First-principles data

adsorbed O₂ on Me-amd-precovered (2.4 nm⁻²) Ru(101̄5), 1.69 nm² cell, Me-amd: N,N'-dimethylacetamidinate by rev-vdW-DF2 (remark: this method missed its lab check on clean surfaces; an adsorbed state may be short-lived; it may split as it lands) => adsorption energy (negative if bound) -2.46 eV
MoOF₄* on NH-precovered Mo(110), 10.7 NH nm⁻², 1.12 nm² cell by r²SCAN+rVV10//rev-vdW-DF2 (remark: the same calculation in rev-vdW-DF2 missed its lab check on clean surfaces) => adsorption energy (negative if bound) -2.97 eV
BCl₃ over fluorinated c-Y₂O₃(111) (bixbyite, 9.3 F per nm²), coverage 0.52 per nm², intact by HSE06-D3//r²SCAN+rVV10 (remark: not checked against measurements; one of several forms of this termination) => adsorption energy (negative if bound) -2.89 eV
HBr on clean β-Si₃N₄(101̄0), coverage 0.76 per nm², intact by ωB97M-V//r²SCAN+rVV10 (remark: not checked against measurements; at best metastable, as a reacted form is lower in r2SCAN+rVV10) => adsorption energy (negative if bound) -0.69 eV
RhCl(CO)₂ on MnP-type RhSi(011) (axes b < a < c), Si termination, precovered with 7.6 I per nm², 1.58 nm² cell by optB88-vdW//rev-vdW-DF2 (remark: the same calculation in rev-vdW-DF2 missed its lab check on clean surfaces) => adsorption energy (negative if bound) -1.44 eV
MoCl₅ on the (001) face of fluorinated monoclinic HfO₂ with 7.6 bridging F/nm², coverage 0.95 per nm², intact by RPBE-D3//r²SCAN+rVV10 (remark: not checked against measurements; one of several forms of this termination; the surface is metastable, as it has a lower form) => adsorption energy (negative if bound) -0.92 eV
octafluorocyclobutane adsorbed on GaN(0001), with NH2 on three in four of the top Ga atoms and NH3 on the rest, coverage 0.95 per nm², intact by r²SCAN+rVV10 (remark: not checked against measurements; the slab has an unscreened polarization field) => adsorption energy (negative if bound) -0.40 eV
WCl₅ adsorbate on a bare hexagonal La₂O₃(0001) slab, coverage 0.83 per nm², intact by RPBE-D3//r²SCAN+rVV10 (remark: not checked against measurements) => adsorption energy (negative if bound) -2.82 eV